DFT results

formula & symmetry & case & theory & remark & result \\
\hline
SrNi2Ge & R-3m & (11-20) surface, 8.2 Å film & HSE06 & - & N(E) within ~0.2 eV of E$_{F}$ 0.556 states/eV per atom \\
In$_{7}$Sn$_{5}$ & Pmm2 & zinc-on-tin substitution (next to 6 In and 6 Sn), 1 in 15 & HISS & - & N(E) within ~0.4 eV of E$_{F}$ 0.395 states/eV per atom \\
MgRuRhSi & F-43m & (110) surface, 8.4 Å film & GGA-PBEsol & - & vacuum work function 4.35 eV \\
Ir3Pt & P4/mmm & (110) surface, 5.8 Å film & SG4 & - & N(E) within ~0.2 eV of E$_{F}$ 1.317 states/eV per atom \\
RuCuAl4 & P4/nbm & - & GGA-PBEsol & - & B$_{0}$ 95 GPa \\
InAl2P2As & Cm & - & GGA-PBEsol & doubtful & m$_{e}$* 0.33 m_e \\
TiTa$_{5}$Al$_{2}$C$_{4}$ & P3m1 & hafnium-on-titanium substitution, 1 in 4 & GGA-PBEsol & - & N(E) within ~0.4 eV of E$_{F}$ 0.289 states/eV per atom \\
Ru7IrSi8 & Fmmm & neutral Ru vacancy (site 2 of 3), 32-atom cell, from the pure elements & GGA-PBEsol & - & E$_{f}$ 1.74 eV \\
stannite-type Cu$_{2}$ZnGeTe$_{4}$ & - & calcium-on-copper substitution, 1 in 10 & r²SCAN & - & theoretical HOMO-LUMO gap 0.000 eV \\
Ag2BiSbF8 & I4/mmm & - & CAM-B3LYP & - & cell volume per atom 15.1 Å^3/atom \\
Li$_{2}$AlGaSe$_{4}$ & Pc & - & PET-OMat-S (machine-learned potential) & - & Debye temperature Θ$_{D}$ from the average sound velocity 258.6 K \\
YScPd$_{2}$ & Fm-3m & - & GGA-PBEsol & without LO-TO splitting & highest Γ-point phonon frequency 206 cm^-1 \\